Relaxed structures from a DFT study of these cases, among others:
- the reaction HCl(g) → HCl(surface, split or whole) on a rearranged form of amorphous InGaZnO4 with OH, after adsorbing 0.9 HCl per nm²
- the removal of one surface atom as H2O(g) on a rearranged form of amorphous InGaZnO4 with OH, after adsorbing 0.9 HCl per nm²
- the reaction HCl(g) → HCl(surface, split or whole) on a rearranged form of amorphous InGaZnO4 with OH, after adsorbing 1.7 HCl per nm²
- the removal of one surface atom as ZnCl2(g) on a rearranged form of amorphous InGaZnO4 with OH, after adsorbing 1.7 HCl per nm²
- the removal of one surface atom as H2O(g) on a rearranged form of amorphous InGaZnO4 with OH, after adsorbing 1.7 HCl per nm²
- the reaction HCl(g) → HCl(surface, split or whole) on a rearranged form of amorphous InGaZnO4 with OH, after adsorbing 3.4 HCl per nm²
- the removal of one surface atom as GaCl3(g) on a rearranged form of amorphous InGaZnO4 with OH, after adsorbing 3.4 HCl per nm²
- the removal of one surface atom as ZnCl2(g) on a rearranged form of amorphous InGaZnO4 with OH, after adsorbing 3.4 HCl per nm²

They can include metastable forms and reference structures, such as a clean host or a free molecule. Learned potentials proposed many of the starting structures, and made any amorphous part.

The starting surface (Ga12H14In12O55Zn12), relaxed in r2SCAN+rVV10 with the first 49 atoms held:
105
Lattice="10.829 0 0 0.3179 10.7511 0 0 0 32" pbc="T T F"
H 6.159 1.301 2.038
H 9.985 6.903 2
O 6.706 1.677 2.732
H 1.831 8.44 2.737
O 10.09 6.826 2.95
O 8.868 9.608 3.05
H 6.772 5.285 3.134
O 2.513 8.651 3.381
H 3.297 10.146 3.561
Zn 3.717 7.121 3.902
Zn 6.086 3.032 4.03
O 6.423 4.947 3.963
O 2.601 5.678 4.016
In 7.698 0.346 4.124
Zn 0.766 6.134 4.088
Ga 9.493 8.29 4.071
O 3.888 10.652 4.162
O 5.386 7.717 4.442
O 4.489 2.702 5.114
O 0.259 7.92 5.051
O 1.716 3.176 5.243
Zn 1.709 9.127 5.236
Ga 4.83 9.322 5.173
O 7.258 2.042 5.269
In 2.622 1.39 5.402
H 9.552 5.044 5.396
O 10.501 5.272 5.447
O 6.345 10.305 5.376
O 8.415 7.617 5.45
In 3.377 4.463 5.578
In 6.727 6.307 5.645
O 9.246 10.389 5.787
O 0.994 0.127 5.881
O 3.435 8.629 6.243
In 5.629 1.426 6.6
O 8.09 4.944 6.619
O 4.987 5.459 6.582
Ga 10.218 0.599 6.681
O 9.913 2.411 6.734
Zn 8.079 2.971 6.749
In 10.23 7.105 6.838
In 7.68 9.351 6.783
In 0.573 3.853 6.89
O 3.678 0.929 7.12
O 2.184 5.177 7.183
Zn 4.381 7.154 7.381
O 6.287 7.765 7.385
O 6.467 2.804 7.964
Zn 2.419 8.977 7.968
O 0.554 8.552 7.8
O 6.604 0.112 8.002
O 1.436 2.159 8.116
Zn 5.839 4.63 8.201
O 10.423 5.455 8.207
O 8.776 8.276 8.438
O 9.817 0.313 8.511
Ga 2.874 1.173 8.742
Ga 8.824 4.896 8.892
O 3.314 7.403 8.906
Ga 7.115 7.536 9.05
Ga 10.276 9.304 9.101
In 2.438 5.423 9.245
O 7.201 5.72 9.237
O 8.793 3.027 9.325
In 7.335 1.421 9.405
In 10.669 2.174 9.402
O 2.888 10.208 9.384
O 4.382 4.66 9.515
O 6.084 8.577 10.146
Zn 4.16 8.658 10.178
O 3.554 1.954 10.252
O 1.061 3.905 10.311
Ga 4.723 3.313 10.68
O 11.032 9.147 10.723
O 7.942 0.032 10.857
O 6.46 2.769 10.888
O 9.248 5.034 10.869
O 0.362 1.19 11.128
O 1.768 6.204 11.098
Zn 1.834 10.198 11.17
H 2.028 7.107 11.389
Ga 7.115 9.441 11.441
Ga 7.859 3.726 11.634
Ga 0.246 5.187 11.567
O 2.99 8.593 11.72
In 1.978 2.483 11.758
O 8.286 8.055 11.772
Zn 9.481 0.58 11.939
Ga 8.485 6.3 12.201
O 3.774 3.612 12.295
Zn 10.254 8.374 12.287
O 8.934 2.453 12.458
H 3.482 8.767 12.531
O 2.414 0.616 12.641
H 3.718 4.531 12.578
O 5.813 10.012 12.575
H 3.363 0.427 12.669
O 7.263 5.088 12.676
O 10.282 6.49 12.744
H 9.747 2.89 12.775
O 0.604 3.806 12.902
H 6.143 10.68 13.184
O 10.115 10.016 13.334
H 0.728 4.142 13.796
H 10.813 10.235 13.956

The surface at one coverage (ClGa12H15In12O55Zn12), relaxed in r2SCAN+rVV10 with the first 49 atoms held:
107
Lattice="10.829 0 0 0.3179 10.7511 0 0 0 32" pbc="T T F"
H 6.159 1.301 2.038
H 9.985 6.903 2
O 6.706 1.677 2.732
H 1.831 8.44 2.737
O 10.09 6.826 2.95
O 8.868 9.608 3.05
H 6.772 5.285 3.134
O 2.513 8.651 3.381
H 3.297 10.146 3.561
Zn 3.717 7.121 3.902
Zn 6.086 3.032 4.03
O 6.423 4.947 3.963
O 2.601 5.678 4.016
In 7.698 0.346 4.124
Zn 0.766 6.134 4.088
Ga 9.493 8.29 4.071
O 3.888 10.652 4.162
O 5.386 7.717 4.442
O 4.489 2.702 5.114
O 0.259 7.92 5.051
O 1.716 3.176 5.243
Zn 1.709 9.127 5.236
Ga 4.83 9.322 5.173
O 7.258 2.042 5.269
In 2.622 1.39 5.402
H 9.552 5.044 5.396
O 10.501 5.272 5.447
O 6.345 10.305 5.376
O 8.415 7.617 5.45
In 3.377 4.463 5.578
In 6.727 6.307 5.645
O 9.246 10.389 5.787
O 0.994 0.127 5.881
O 3.435 8.629 6.243
In 5.629 1.426 6.6
O 8.09 4.944 6.619
O 4.987 5.459 6.582
Ga 10.218 0.599 6.681
O 9.913 2.411 6.734
Zn 8.079 2.971 6.749
In 10.23 7.105 6.838
In 7.68 9.351 6.783
In 0.573 3.853 6.89
O 3.678 0.929 7.12
O 2.184 5.177 7.183
Zn 4.381 7.154 7.381
O 6.287 7.765 7.385
O 6.467 2.804 7.964
Zn 2.419 8.977 7.968
O 0.551 8.511 7.797
O 6.614 0.112 8.001
O 1.425 2.327 8.147
Zn 5.767 4.605 8.206
O 10.42 5.434 8.19
O 8.776 8.262 8.435
O 9.818 0.31 8.532
Ga 2.81 1.239 8.716
Ga 8.786 4.896 8.786
O 3.353 7.396 8.956
Ga 7.117 7.513 9.034
Ga 10.291 9.283 9.092
In 2.362 5.425 9.225
O 7.155 5.682 9.195
O 2.379 10.413 9.153
In 7.342 1.409 9.406
O 8.796 3.042 9.409
O 4.264 4.534 9.445
In 10.692 2.139 9.459
O 6.147 8.491 10.204
O 3.44 1.88 10.339
O 1.063 3.922 10.397
Zn 4.258 8 10.605
Ga 4.649 3.237 10.653
H 1.11 7.373 10.692
O 11.047 8.913 10.699
O 9.208 5.146 10.81
O 1.446 6.453 10.839
O 7.987 0.062 10.881
O 6.408 2.761 10.857
Zn 1.764 10.141 10.969
O 0.425 1.137 11.207
Ga 7.842 3.803 11.444
Ga 0.167 5.256 11.541
Ga 7.111 9.485 11.453
O 3.203 9.144 11.739
In 1.918 2.566 11.873
O 4.764 6.479 11.886
Zn 9.445 0.697 12.034
H 5.656 6.053 12.005
O 8.273 8.17 11.994
H 4.132 5.772 12.09
O 3.744 3.835 12.224
Ga 8.452 6.378 12.187
H 3.848 9.667 12.245
O 8.902 2.584 12.397
O 7.115 5.191 12.43
Zn 10.227 8.445 12.418
O 5.78 10.097 12.507
H 9.687 3.042 12.762
O 10.216 6.521 12.783
O 0.49 3.926 12.912
H 5.668 0.131 13.019
H 4.147 3.567 13.06
O 10.272 10.132 13.354
Cl 2.455 1.178 13.766
H 0.589 4.272 13.806
H 11.088 10.375 13.806

The starting surface (Ga12H14In12O55Zn12), relaxed in r2SCAN+rVV10 with the first 49 atoms held:
105
Lattice="10.829 0 0 0.3179 10.7511 0 0 0 32" pbc="T T F"
H 6.159 1.301 2.038
H 9.985 6.903 2
O 6.706 1.677 2.732
H 1.831 8.44 2.737
O 10.09 6.826 2.95
O 8.868 9.608 3.05
H 6.772 5.285 3.134
O 2.513 8.651 3.381
H 3.297 10.146 3.561
Zn 3.717 7.121 3.902
Zn 6.086 3.032 4.03
O 6.423 4.947 3.963
O 2.601 5.678 4.016
In 7.698 0.346 4.124
Zn 0.766 6.134 4.088
Ga 9.493 8.29 4.071
O 3.888 10.652 4.162
O 5.386 7.717 4.442
O 4.489 2.702 5.114
O 0.259 7.92 5.051
O 1.716 3.176 5.243
Zn 1.709 9.127 5.236
Ga 4.83 9.322 5.173
O 7.258 2.042 5.269
In 2.622 1.39 5.402
H 9.552 5.044 5.396
O 10.501 5.272 5.447
O 6.345 10.305 5.376
O 8.415 7.617 5.45
In 3.377 4.463 5.578
In 6.727 6.307 5.645
O 9.246 10.389 5.787
O 0.994 0.127 5.881
O 3.435 8.629 6.243
In 5.629 1.426 6.6
O 8.09 4.944 6.619
O 4.987 5.459 6.582
Ga 10.218 0.599 6.681
O 9.913 2.411 6.734
Zn 8.079 2.971 6.749
In 10.23 7.105 6.838
In 7.68 9.351 6.783
In 0.573 3.853 6.89
O 3.678 0.929 7.12
O 2.184 5.177 7.183
Zn 4.381 7.154 7.381
O 6.287 7.765 7.385
O 6.467 2.804 7.964
Zn 2.419 8.977 7.968
O 0.566 8.505 7.879
O 6.59 0.08 7.971
O 1.538 2.358 8.115
O 10.402 5.535 8.212
Zn 5.675 4.577 8.291
Ga 8.68 4.976 8.436
O 8.771 8.318 8.435
O 9.963 0.343 8.521
Ga 2.893 1.192 8.863
O 3.294 7.319 8.902
Ga 7.123 7.544 9.086
Ga 10.279 9.337 9.081
O 8.907 3.295 9.192
O 7.185 5.715 9.213
In 2.299 5.431 9.279
O 3.046 10.107 9.326
In 10.753 2.177 9.444
In 6.528 1.256 9.6
O 4.258 4.61 9.657
O 4.441 1.656 9.884
Zn 4.096 8.611 10.149
O 5.998 8.492 10.174
O 1.634 1.34 10.454
O 0.961 4.066 10.53
Ga 4.732 3.248 10.763
O 1.321 6.591 10.836
O 10.81 9.622 10.825
O 6.598 2.935 11.01
Ga 8.398 3.347 10.997
O 7.42 0.035 11.066
Zn 1.893 10.297 11.186
H 1.856 7.279 11.289
O 9.735 2.104 11.437
O 8.368 7.915 11.428
O 9.112 4.924 11.546
Ga 7.019 9.172 11.559
Zn 9.223 0.304 11.726
O 2.91 8.69 11.734
Ga 0.196 5.355 11.75
In 1.505 2.567 12.093
Zn 10.268 8.412 12.224
O 3.623 3.187 12.276
Ga 8.455 6.382 12.482
H 3.386 8.762 12.569
H 3.709 3.944 12.866
O 10.277 6.675 12.943
O 1.418 0.681 13.012
O 6.04 9.049 13.085
O 0.962 4.286 13.187
O 9.957 10.034 13.344
H 0.642 0.432 13.533
O 7.04 6.087 13.526
H 5.968 9.879 13.565
H 6.564 6.919 13.655
H 0.489 4.336 14.023
H 9.314 9.965 14.054

The surface at one coverage (Cl2Ga12H16In12O55Zn12), relaxed in r2SCAN+rVV10 with the first 49 atoms held:
109
Lattice="10.829 0 0 0.3179 10.7511 0 0 0 32" pbc="T T F"
H 6.159 1.301 2.038
H 9.985 6.903 2
O 6.706 1.677 2.732
H 1.831 8.44 2.737
O 10.09 6.826 2.95
O 8.868 9.608 3.05
H 6.772 5.285 3.134
O 2.513 8.651 3.381
H 3.297 10.146 3.561
Zn 3.717 7.121 3.902
Zn 6.086 3.032 4.03
O 6.423 4.947 3.963
O 2.601 5.678 4.016
In 7.698 0.346 4.124
Zn 0.766 6.134 4.088
Ga 9.493 8.29 4.071
O 3.888 10.652 4.162
O 5.386 7.717 4.442
O 4.489 2.702 5.114
O 0.259 7.92 5.051
O 1.716 3.176 5.243
Zn 1.709 9.127 5.236
Ga 4.83 9.322 5.173
O 7.258 2.042 5.269
In 2.622 1.39 5.402
H 9.552 5.044 5.396
O 10.501 5.272 5.447
O 6.345 10.305 5.376
O 8.415 7.617 5.45
In 3.377 4.463 5.578
In 6.727 6.307 5.645
O 9.246 10.389 5.787
O 0.994 0.127 5.881
O 3.435 8.629 6.243
In 5.629 1.426 6.6
O 8.09 4.944 6.619
O 4.987 5.459 6.582
Ga 10.218 0.599 6.681
O 9.913 2.411 6.734
Zn 8.079 2.971 6.749
In 10.23 7.105 6.838
In 7.68 9.351 6.783
In 0.573 3.853 6.89
O 3.678 0.929 7.12
O 2.184 5.177 7.183
Zn 4.381 7.154 7.381
O 6.287 7.765 7.385
O 6.467 2.804 7.964
Zn 2.419 8.977 7.968
O 0.573 8.477 7.821
O 6.667 0.148 8.007
O 1.446 2.323 8.142
Zn 5.865 4.634 8.2
O 10.437 5.425 8.185
O 8.794 8.276 8.429
O 9.87 0.282 8.537
Ga 2.798 1.205 8.702
O 3.354 7.405 8.949
Ga 8.863 4.885 8.991
Ga 7.145 7.53 9.026
Ga 10.316 9.262 9.103
In 2.333 5.442 9.217
O 2.439 10.368 9.205
O 8.867 3.014 9.297
O 7.196 5.714 9.253
In 7.386 1.473 9.423
In 10.709 2.127 9.438
O 4.342 4.659 9.564
O 6.16 8.577 10.142
O 3.399 1.865 10.319
O 1.14 3.946 10.419
Zn 4.27 8.197 10.492
Ga 4.58 3.199 10.649
H 4.718 5.717 10.737
O 11.047 8.914 10.733
O 9.389 5.288 10.771
H 1.2 7.384 10.767
O 7.969 0.114 10.936
O 6.332 2.735 10.912
O 1.565 6.479 10.922
Zn 1.755 10.143 11.011
O 0.407 1.142 11.205
O 4.816 6.35 11.522
Ga 7.127 9.487 11.45
Ga 0.258 5.284 11.573
O 3.217 9.139 11.773
In 1.897 2.548 11.905
O 8.261 8.101 11.915
Zn 9.475 0.677 12.056
H 4.081 6.1 12.102
Ga 8.57 6.322 12.051
O 3.723 3.752 12.265
H 6.31 5.565 12.349
H 3.853 9.658 12.296
Ga 7.201 3.256 12.436
O 8.883 2.544 12.518
Zn 10.217 8.421 12.451
O 7.176 5.165 12.595
O 5.807 10.014 12.565
H 9.647 3.119 12.739
O 0.449 3.9 12.918
O 10.247 6.512 12.857
H 5.673 0.048 13.091
H 4.168 3.399 13.056
O 10.254 10.104 13.38
Cl 2.318 1.06 13.756
H 0.529 4.218 13.824
H 11.062 10.341 13.852
Cl 6.038 2.543 14.135

The surface at one coverage (Cl4Ga12H18In12O55Zn12), relaxed in r2SCAN+rVV10 with the first 49 atoms held:
113
Lattice="10.829 0 0 0.3179 10.7511 0 0 0 32" pbc="T T F"
H 6.159 1.301 2.038
H 9.985 6.903 2
O 6.706 1.677 2.732
H 1.831 8.44 2.737
O 10.09 6.826 2.95
O 8.868 9.608 3.05
H 6.772 5.285 3.134
O 2.513 8.651 3.381
H 3.297 10.146 3.561
Zn 3.717 7.121 3.902
Zn 6.086 3.032 4.03
O 6.423 4.947 3.963
O 2.601 5.678 4.016
In 7.698 0.346 4.124
Zn 0.766 6.134 4.088
Ga 9.493 8.29 4.071
O 3.888 10.652 4.162
O 5.386 7.717 4.442
O 4.489 2.702 5.114
O 0.259 7.92 5.051
O 1.716 3.176 5.243
Zn 1.709 9.127 5.236
Ga 4.83 9.322 5.173
O 7.258 2.042 5.269
In 2.622 1.39 5.402
H 9.552 5.044 5.396
O 10.501 5.272 5.447
O 6.345 10.305 5.376
O 8.415 7.617 5.45
In 3.377 4.463 5.578
In 6.727 6.307 5.645
O 9.246 10.389 5.787
O 0.994 0.127 5.881
O 3.435 8.629 6.243
In 5.629 1.426 6.6
O 8.09 4.944 6.619
O 4.987 5.459 6.582
Ga 10.218 0.599 6.681
O 9.913 2.411 6.734
Zn 8.079 2.971 6.749
In 10.23 7.105 6.838
In 7.68 9.351 6.783
In 0.573 3.853 6.89
O 3.678 0.929 7.12
O 2.184 5.177 7.183
Zn 4.381 7.154 7.381
O 6.287 7.765 7.385
O 6.467 2.804 7.964
Zn 2.419 8.977 7.968
O 0.569 8.509 7.818
O 6.551 0.097 8.066
Zn 5.701 4.588 8.223
O 10.373 5.4 8.187
O 1.446 2.331 8.251
O 8.79 8.259 8.291
O 9.834 0.346 8.515
Ga 2.816 1.193 8.702
Ga 8.697 4.896 8.713
O 3.37 7.437 8.949
Ga 10.22 9.318 8.98
H 5.947 9.729 9.023
O 7.073 5.672 9.133
Ga 7.129 7.532 9.095
In 2.388 5.472 9.221
O 4.115 4.335 9.314
O 2.48 10.356 9.291
In 7.124 1.503 9.528
In 10.649 2.221 9.533
O 8.718 3.07 9.484
O 5.889 9.006 9.703
O 4.101 1.596 10.054
O 0.927 3.86 10.554
O 1.236 6.516 10.568
Zn 4.122 8.293 10.635
Ga 4.58 3.319 10.733
O 7.753 7.834 10.838
O 10.575 9.268 10.761
H 3.67 1.122 10.88
O 6.386 3.03 10.911
O 9.125 5.23 10.85
H 1.667 7.308 11.021
O 7.624 0.143 11.06
H 10.492 8.367 11.134
Zn 1.646 10.295 11.096
O 0.16 1.17 11.276
Ga 6.924 9.405 11.426
Ga 7.959 3.844 11.453
Ga 10.924 5.375 11.483
O 2.415 8.565 11.619
Cl 4.719 6.299 11.791
O 2.723 0.814 11.954
Zn 9.267 0.525 12.075
Ga 8.413 6.698 12.101
O 5.209 9.5 12.111
O 3.491 3.5 12.228
In 1.472 2.589 12.332
O 8.793 2.529 12.466
H 3.537 4.428 12.513
O 10.18 6.962 12.463
H 2.524 8.372 12.568
H 3.197 0.48 12.724
O 7.439 5.211 12.75
H 6.49 5.42 12.823
O 0.447 4.396 13.045
H 5.175 9.121 12.998
H 9.334 2.904 13.175
O 10.311 10.21 13.517
Cl 7.698 8.433 13.646
Zn 10.754 8.374 13.606
H 0.589 4.844 13.887
H 10.6 0.015 14.038
Cl 1.08 1.745 14.58
Cl 1.743 7.745 14.641

The surface at one coverage (Cl4Ga12H18In12O55Zn12), relaxed in r2SCAN+rVV10 with the first 49 atoms held:
113
Lattice="10.829 0 0 0.3179 10.7511 0 0 0 32" pbc="T T F"
H 6.159 1.301 2.038
H 9.985 6.903 2
O 6.706 1.677 2.732
H 1.831 8.44 2.737
O 10.09 6.826 2.95
O 8.868 9.608 3.05
H 6.772 5.285 3.134
O 2.513 8.651 3.381
H 3.297 10.146 3.561
Zn 3.717 7.121 3.902
Zn 6.086 3.032 4.03
O 6.423 4.947 3.963
O 2.601 5.678 4.016
In 7.698 0.346 4.124
Zn 0.766 6.134 4.088
Ga 9.493 8.29 4.071
O 3.888 10.652 4.162
O 5.386 7.717 4.442
O 4.489 2.702 5.114
O 0.259 7.92 5.051
O 1.716 3.176 5.243
Zn 1.709 9.127 5.236
Ga 4.83 9.322 5.173
O 7.258 2.042 5.269
In 2.622 1.39 5.402
H 9.552 5.044 5.396
O 10.501 5.272 5.447
O 6.345 10.305 5.376
O 8.415 7.617 5.45
In 3.377 4.463 5.578
In 6.727 6.307 5.645
O 9.246 10.389 5.787
O 0.994 0.127 5.881
O 3.435 8.629 6.243
In 5.629 1.426 6.6
O 8.09 4.944 6.619
O 4.987 5.459 6.582
Ga 10.218 0.599 6.681
O 9.913 2.411 6.734
Zn 8.079 2.971 6.749
In 10.23 7.105 6.838
In 7.68 9.351 6.783
In 0.573 3.853 6.89
O 3.678 0.929 7.12
O 2.184 5.177 7.183
Zn 4.381 7.154 7.381
O 6.287 7.765 7.385
O 6.467 2.804 7.964
Zn 2.419 8.977 7.968
O 0.588 8.482 7.814
O 6.644 0.155 8.042
Zn 5.819 4.639 8.2
O 10.438 5.428 8.19
O 1.478 2.354 8.277
O 8.796 8.295 8.34
O 9.912 0.319 8.529
Ga 2.771 1.119 8.67
Ga 8.8 4.909 8.909
O 3.236 7.283 8.909
Ga 10.263 9.3 8.996
H 6.268 9.898 9.027
O 7.136 5.747 9.185
Ga 7.148 7.601 9.159
O 8.845 3.037 9.265
O 4.203 4.428 9.309
In 2.284 5.27 9.257
O 2.368 10.333 9.31
In 7.285 1.603 9.494
In 10.678 2.149 9.528
H 3.837 7.315 9.74
O 6.127 9.172 9.72
O 4.057 1.539 9.969
O 1.024 3.898 10.485
Ga 4.559 3.249 10.623
O 9.304 5.305 10.717
O 10.947 8.922 10.659
H 3.741 1.044 10.799
H 1.08 7.324 10.838
O 7.948 0.161 10.87
O 6.301 2.812 11.002
O 1.486 6.449 11.044
O 7.851 7.864 11.024
O 4.556 7.081 11.086
Zn 1.739 10.209 11.175
H 5.15 6.342 11.27
Ga 7.102 9.538 11.289
O 0.202 1.229 11.385
H 10.319 8.951 11.402
Ga 10.928 5.235 11.544
Ga 8.27 6.309 11.885
O 2.794 0.74 11.98
O 3.481 3.683 12.018
Zn 9.261 0.781 12.188
In 1.699 2.578 12.22
Zn 3.188 7.227 12.338
Ga 7.045 3.53 12.535
O 6.974 5.316 12.604
O 2.256 8.868 12.553
H 3.22 0.353 12.756
O 8.612 2.555 12.799
O 9.911 6.474 12.856
H 9.383 3.12 12.998
O 0.219 3.985 12.995
Cl 5.977 9.997 13.073
H 10.151 7.354 13.176
H 1.617 8.893 13.274
Cl 9.913 9.761 13.531
Zn 4.076 3.944 13.832
O 5.836 3.112 13.933
H 0.362 4.364 13.871
H 5.775 2.169 14.13
Cl 3.374 6.056 14.31
Cl 2.464 2.498 14.725

The surface at one coverage (Cl6Ga12H20In12O55Zn12), relaxed in r2SCAN+rVV10 with the first 49 atoms held:
117
Lattice="10.829 0 0 0.3179 10.7511 0 0 0 32" pbc="T T F"
H 6.159 1.301 2.038
H 9.985 6.903 2
O 6.706 1.677 2.732
H 1.831 8.44 2.737
O 10.09 6.826 2.95
O 8.868 9.608 3.05
H 6.772 5.285 3.134
O 2.513 8.651 3.381
H 3.297 10.146 3.561
Zn 3.717 7.121 3.902
Zn 6.086 3.032 4.03
O 6.423 4.947 3.963
O 2.601 5.678 4.016
In 7.698 0.346 4.124
Zn 0.766 6.134 4.088
Ga 9.493 8.29 4.071
O 3.888 10.652 4.162
O 5.386 7.717 4.442
O 4.489 2.702 5.114
O 0.259 7.92 5.051
O 1.716 3.176 5.243
Zn 1.709 9.127 5.236
Ga 4.83 9.322 5.173
O 7.258 2.042 5.269
In 2.622 1.39 5.402
H 9.552 5.044 5.396
O 10.501 5.272 5.447
O 6.345 10.305 5.376
O 8.415 7.617 5.45
In 3.377 4.463 5.578
In 6.727 6.307 5.645
O 9.246 10.389 5.787
O 0.994 0.127 5.881
O 3.435 8.629 6.243
In 5.629 1.426 6.6
O 8.09 4.944 6.619
O 4.987 5.459 6.582
Ga 10.218 0.599 6.681
O 9.913 2.411 6.734
Zn 8.079 2.971 6.749
In 10.23 7.105 6.838
In 7.68 9.351 6.783
In 0.573 3.853 6.89
O 3.678 0.929 7.12
O 2.184 5.177 7.183
Zn 4.381 7.154 7.381
O 6.287 7.765 7.385
O 6.467 2.804 7.964
Zn 2.419 8.977 7.968
O 0.536 8.535 7.827
O 6.435 0.035 8.15
Zn 5.691 4.625 8.248
O 10.369 5.418 8.175
O 1.513 2.364 8.286
O 8.736 8.324 8.358
O 9.863 0.355 8.506
H 6.152 10.168 8.681
Ga 2.933 1.235 8.778
Ga 8.704 4.95 8.766
O 3.314 7.392 8.889
Ga 10.208 9.333 9.027
O 7.065 5.726 9.144
In 2.311 5.428 9.224
Ga 7.064 7.588 9.181
O 2.507 10.392 9.261
O 4.133 4.457 9.383
In 10.647 2.239 9.481
O 8.696 3.106 9.512
In 6.892 1.618 9.643
O 5.813 8.987 9.794
O 4.326 1.616 9.966
O 1.17 6.683 10.418
O 0.88 3.982 10.488
Zn 4.137 8.169 10.492
Ga 4.545 3.298 10.715
O 7.742 0.155 10.831
O 9.126 5.298 10.829
O 10.592 9.376 10.816
H 1.657 7.406 10.904
O 6.37 3.146 10.99
O 7.759 7.898 10.974
Zn 1.703 10.324 11.045
O 0.268 1.231 11.236
Ga 6.91 9.518 11.248
H 10.455 8.528 11.312
Ga 8.041 3.836 11.408
Ga 10.926 5.566 11.439
O 2.568 8.655 11.546
H 3.553 0.906 11.702
Zn 9.364 0.499 11.905
Cl 4.796 6.424 11.935
O 2.711 0.858 12.197
O 3.446 3.531 12.188
Ga 8.37 6.686 12.19
In 1.385 2.787 12.31
O 8.94 2.513 12.362
H 3.465 4.467 12.447
O 10.16 7.084 12.395
H 2.715 8.481 12.5
O 7.539 5.081 12.778
O 0.937 4.824 12.926
Cl 5.72 10.084 12.928
H 6.603 5.204 12.992
H 2.899 0.512 13.18
H 8.985 2.687 13.311
H 0.725 5.117 13.825
Cl 10.274 10.221 13.875
H 3.885 7.599 14.043
Zn 10.182 7.938 14.139
O 3.113 8.161 14.191
Cl 7.84 7.697 14.251
O 2.979 0.093 14.55
Cl 0.798 2.285 14.592
H 3.231 9.868 14.607
H 2.451 7.634 14.684
H 2.197 0.482 14.971
Cl 0.638 6.906 15.57

The surface at one coverage (Cl6Ga12H20In12O55Zn12), relaxed in r2SCAN+rVV10 with the first 49 atoms held:
117
Lattice="10.829 0 0 0.3179 10.7511 0 0 0 32" pbc="T T F"
H 6.159 1.301 2.038
H 9.985 6.903 2
O 6.706 1.677 2.732
H 1.831 8.44 2.737
O 10.09 6.826 2.95
O 8.868 9.608 3.05
H 6.772 5.285 3.134
O 2.513 8.651 3.381
H 3.297 10.146 3.561
Zn 3.717 7.121 3.902
Zn 6.086 3.032 4.03
O 6.423 4.947 3.963
O 2.601 5.678 4.016
In 7.698 0.346 4.124
Zn 0.766 6.134 4.088
Ga 9.493 8.29 4.071
O 3.888 10.652 4.162
O 5.386 7.717 4.442
O 4.489 2.702 5.114
O 0.259 7.92 5.051
O 1.716 3.176 5.243
Zn 1.709 9.127 5.236
Ga 4.83 9.322 5.173
O 7.258 2.042 5.269
In 2.622 1.39 5.402
H 9.552 5.044 5.396
O 10.501 5.272 5.447
O 6.345 10.305 5.376
O 8.415 7.617 5.45
In 3.377 4.463 5.578
In 6.727 6.307 5.645
O 9.246 10.389 5.787
O 0.994 0.127 5.881
O 3.435 8.629 6.243
In 5.629 1.426 6.6
O 8.09 4.944 6.619
O 4.987 5.459 6.582
Ga 10.218 0.599 6.681
O 9.913 2.411 6.734
Zn 8.079 2.971 6.749
In 10.23 7.105 6.838
In 7.68 9.351 6.783
In 0.573 3.853 6.89
O 3.678 0.929 7.12
O 2.184 5.177 7.183
Zn 4.381 7.154 7.381
O 6.287 7.765 7.385
O 6.467 2.804 7.964
Zn 2.419 8.977 7.968
O 0.569 8.512 7.797
O 6.582 0.114 8.04
O 1.478 2.312 8.233
Zn 5.746 4.612 8.217
O 10.41 5.434 8.197
O 8.779 8.281 8.369
O 9.874 0.32 8.513
Ga 2.829 1.152 8.707
Ga 8.751 4.917 8.797
O 3.214 7.31 8.886
Ga 10.245 9.305 9.006
H 6.193 9.81 9.029
O 7.099 5.72 9.159
Ga 7.158 7.566 9.207
O 4.166 4.397 9.327
In 2.27 5.247 9.268
O 2.447 10.334 9.309
O 8.788 3.036 9.363
In 7.218 1.54 9.462
In 10.676 2.134 9.5
H 3.705 7.492 9.717
O 6.098 9.105 9.742
O 4.132 1.606 10.008
O 0.976 3.846 10.43
O 10.976 8.937 10.637
Ga 4.613 3.338 10.731
H 1.024 7.315 10.697
O 7.961 0.141 10.817
H 3.779 1.105 10.833
O 9.119 5.154 10.776
O 1.332 6.392 10.815
O 6.42 2.992 10.877
O 7.843 7.892 11.11
Zn 1.79 10.189 11.171
O 0.251 1.181 11.309
Ga 7.084 9.57 11.291
H 10.385 8.848 11.403
Ga 7.913 3.886 11.461
Ga 10.848 5.217 11.453
Cl 4.677 6.807 11.522
O 2.82 0.754 11.946
Zn 9.303 0.765 12.128
O 3.486 3.644 12.104
In 1.666 2.563 12.199
O 8.789 2.625 12.512
O 10.077 6.653 12.625
Ga 8.219 6.835 12.56
H 3.274 0.434 12.735
O 7.332 5.201 12.659
O 2.116 8.919 12.654
H 9.513 3.076 12.986
O 0.243 4.059 12.957
Zn 3.133 7.364 13.035
Cl 5.923 10.291 12.961
H 1.415 9.113 13.291
H 6.724 5.064 13.419
H 10.517 7.057 13.38
Cl 10.028 9.931 13.597
H 0.648 4.533 13.703
Zn 3.598 4.284 13.913
O 2.319 5.832 13.976
H 5.048 8.49 14.378
Cl 7.654 7.658 14.489
O 4.375 7.841 14.641
Cl 2.265 2.493 14.702
H 2.237 6.088 14.902
H 4.889 7.048 14.887
Cl 5.413 4.791 15.027
